Crystal & Space group & System & Method & Remark & Result \\
\hline
MgInAlS4 & Imma & bands: hse06, direction: fastest, kelvin: 300, field: 100, length: 50 & ensemble Monte Carlo (on r2SCAN's valleys corrected by HSE06) & - & peak drift velocity v$_p$ of electrons 1.52 10⁷ cm/s; electric field to reach 90% of the maximum electron drift velocity 140 kV/cm; electron peak-velocity field 210 kV/cm; percentage fall in electron velocity from its maximum on doubling the field 24 %; electron drift velocity v$_d$ at E = 100 kV/cm 1.11 10⁷ cm/s; mean electron energy ⟨E⟩ (F = 100 kV/cm) 0.072 eV \\
Cd$_3$ZnS$_4$ & I-42m & bands: hse06, direction: fastest, kelvin: 300, field: 100, length: 50 & ensemble Monte Carlo (on r2SCAN's valleys corrected by HSE06) & - & peak drift velocity v$_p$ of electrons 2.01 10⁷ cm/s; electric field to reach 90% of the maximum electron drift velocity 49 kV/cm; electron peak-velocity field 63 kV/cm; percentage fall in electron velocity from its maximum on doubling the field 33 %; electron drift velocity v$_d$ at E = 100 kV/cm 1.58 10⁷ cm/s; mean electron energy ⟨E⟩ (F = 100 kV/cm) 1.142 eV \\
ScP & F-43m & bands: hse06, direction: fastest, kelvin: 300, field: 100, length: 50 & ensemble Monte Carlo (on r2SCAN's valleys corrected by HSE06) & still rising where the simulation ends & peak drift velocity v$_p$ of electrons 0.70 10⁷ cm/s \\
Cd$_2$InAsS$_2$ & Cmc2$_1$ & bands: hse06, direction: fastest, kelvin: 300, field: 100, length: 50 & ensemble Monte Carlo (on r2SCAN's valleys corrected by HSE06) & - & peak drift velocity v$_p$ of electrons 2.28 10⁷ cm/s; electric field to reach 90% of the maximum electron drift velocity 21 kV/cm; electron peak-velocity field 27 kV/cm; percentage fall in electron velocity from its maximum on doubling the field 32 %; electron drift velocity v$_d$ at E = 100 kV/cm 1.06 10⁷ cm/s; mean electron energy ⟨E⟩ (F = 100 kV/cm) 1.231 eV \\
Cd2Si3Se6S2 & P2 & bands: r2scan, direction: fastest, kelvin: 300, field: 100, length: 50 & Monte Carlo on r2SCAN's valleys & - & peak drift velocity v$_p$ of electrons 1.04 10⁷ cm/s; electric field to reach 90% of the maximum electron drift velocity 100 kV/cm; electron peak-velocity field 160 kV/cm; percentage fall in electron velocity from its maximum on doubling the field 21 %; electron drift velocity v$_d$ at E = 100 kV/cm 0.94 10⁷ cm/s; mean electron energy ⟨E⟩ (F = 100 kV/cm) 0.100 eV \\
CsYCd$_2$Te$_4$ & C2/m & bands: hse06, direction: fastest, kelvin: 300, field: 100, length: 50 & ensemble Monte Carlo (on r2SCAN's valleys corrected by HSE06) & still rising where the simulation ends & peak drift velocity v$_p$ of electrons 0.30 10⁷ cm/s \\
BeAlAsTe & R3m & bands: hse06, direction: fastest, kelvin: 300, field: 100, length: 50 & ensemble Monte Carlo (on r2SCAN's valleys corrected by HSE06) & - & peak drift velocity v$_p$ of electrons 1.23 10⁷ cm/s; electric field to reach 90% of the maximum electron drift velocity 76 kV/cm; percentage fall in electron velocity from its maximum on doubling the field 11 %; electron drift velocity v$_d$ at E = 100 kV/cm 1.20 10⁷ cm/s; mean electron energy ⟨E⟩ (F = 100 kV/cm) 0.136 eV; average electron transit velocity for the first 50 nm traveled in a 100 kV/cm field 1.21 10⁷ cm/s \\
chalcopyrite copper aluminum disulfide & - & bands: hse06, direction: fastest, kelvin: 300, field: 100, length: 50 & ensemble Monte Carlo (on r2SCAN's valleys corrected by HSE06) & - & peak drift velocity v$_p$ of electrons 1.27 10⁷ cm/s; electric field to reach 90% of the maximum electron drift velocity 49 kV/cm; percentage fall in electron velocity from its maximum on doubling the field 8 %; electron drift velocity v$_d$ at E = 100 kV/cm 1.27 10⁷ cm/s; mean electron energy ⟨E⟩ (F = 100 kV/cm) 0.180 eV; average electron transit velocity for the first 50 nm traveled in a 100 kV/cm field 1.48 10⁷ cm/s \\
YAg$_3$Se$_3$ & R-3 & bands: hse06, direction: fastest, kelvin: 300, field: 100, length: 50 & ensemble Monte Carlo (on r2SCAN's valleys corrected by HSE06) & - & peak drift velocity v$_p$ of electrons 1.52 10⁷ cm/s; electric field to reach 90% of the maximum electron drift velocity 25 kV/cm; average electron transit velocity for the first 50 nm traveled in a 100 kV/cm field 2.94 10⁷ cm/s; longitudinal electron mobility (∥ E, Monte Carlo) 620 cm² V⁻¹ s⁻¹ \\
AsP & P3m1 & bands: hse06, direction: fastest, kelvin: 300, field: 100, length: 50 & ensemble Monte Carlo (on r2SCAN's valleys corrected by HSE06) & with couplings borrowed from higher states & peak drift velocity v$_p$ of electrons 0.85 10⁷ cm/s; electric field to reach 90% of the maximum electron drift velocity 23 kV/cm; percentage fall in electron velocity from its maximum on doubling the field 2 %; electron drift velocity v$_d$ at E = 100 kV/cm 0.84 10⁷ cm/s; mean electron energy ⟨E⟩ (F = 100 kV/cm) 0.388 eV; average electron transit velocity for the first 50 nm traveled in a 100 kV/cm field 1.63 10⁷ cm/s \\
GaSCl & P3m1 & bands: hse06, direction: fastest, kelvin: 300, field: 100, length: 50 & ensemble Monte Carlo (on r2SCAN's valleys corrected by HSE06) & - & peak drift velocity v$_p$ of electrons 1.33 10⁷ cm/s; electric field to reach 90% of the maximum electron drift velocity 96 kV/cm; electron peak-velocity field 130 kV/cm; percentage fall in electron velocity from its maximum on doubling the field 23 %; electron drift velocity v$_d$ at E = 100 kV/cm 1.23 10⁷ cm/s; mean electron energy ⟨E⟩ (F = 100 kV/cm) 0.133 eV \\
In4GaP5 & I-4 & bands: hse06, direction: fastest, kelvin: 300, field: 100, length: 50, height: 1.2 & ensemble Monte Carlo (on r2SCAN's valleys corrected by HSE06, with an input set by hand) & with an input chosen by hand & peak drift velocity v$_p$ of electrons 2.52 10⁷ cm/s; electric field to reach 90% of the maximum electron drift velocity 9.9 kV/cm; electron peak-velocity field 14 kV/cm; percentage fall in electron velocity from its maximum on doubling the field 32 %; electron drift velocity v$_d$ at E = 100 kV/cm 0.91 10⁷ cm/s; mean electron energy ⟨E⟩ (F = 100 kV/cm) 1.296 eV \\
4H-GaP & P63mc & bands: hse06, direction: fastest, kelvin: 300, field: 100, length: 50 & ensemble Monte Carlo (on r2SCAN's valleys corrected by HSE06) & - & peak drift velocity v$_p$ of electrons 1.16 10⁷ cm/s; electric field to reach 90% of the maximum electron drift velocity 62 kV/cm; percentage fall in electron velocity from its maximum on doubling the field 12 %; electron drift velocity v$_d$ at E = 100 kV/cm 1.16 10⁷ cm/s; mean electron energy ⟨E⟩ (F = 100 kV/cm) 0.164 eV; average electron transit velocity for the first 50 nm traveled in a 100 kV/cm field 1.27 10⁷ cm/s \\
InAlSe$_3$ & Cm & bands: hse06, direction: fastest, kelvin: 300, field: 100, length: 50 & ensemble Monte Carlo (on r2SCAN's valleys corrected by HSE06) & - & peak drift velocity v$_p$ of electrons 1.46 10⁷ cm/s; electric field to reach 90% of the maximum electron drift velocity 34 kV/cm; electron peak-velocity field 45 kV/cm; percentage fall in electron velocity from its maximum on doubling the field 30 %; electron drift velocity v$_d$ at E = 100 kV/cm 0.97 10⁷ cm/s; mean electron energy ⟨E⟩ (F = 100 kV/cm) 0.458 eV \\
LiIn$_3$As$_2$Se$_2$ & P-4m2 & bands: hse06, direction: fastest, kelvin: 300, field: 100, length: 50 & ensemble Monte Carlo (on r2SCAN's valleys corrected by HSE06) & - & peak drift velocity v$_p$ of electrons 2.01 10⁷ cm/s; electric field to reach 90% of the maximum electron drift velocity 11 kV/cm; electron peak-velocity field 15 kV/cm; percentage fall in electron velocity from its maximum on doubling the field 30 %; electron drift velocity v$_d$ at E = 100 kV/cm 0.67 10⁷ cm/s; mean electron energy ⟨E⟩ (F = 100 kV/cm) 1.061 eV \\
BeSiS$_3$ & I-42d & bands: hse06, direction: fastest, kelvin: 300, field: 20, length: 50 & ensemble Monte Carlo (on r2SCAN's valleys corrected by HSE06) & - & peak drift velocity v$_p$ of electrons 1.01 10⁷ cm/s; electric field to reach 90% of the maximum electron drift velocity 66 kV/cm; percentage fall in electron velocity from its maximum on doubling the field 12 %; electron drift velocity v$_d$ at E = 20 kV/cm 0.53 10⁷ cm/s; mean electron energy ⟨E⟩ (F = 20 kV/cm) 0.057 eV; average electron transit velocity for the first 50 nm traveled in a 20 kV/cm field 0.45 10⁷ cm/s \\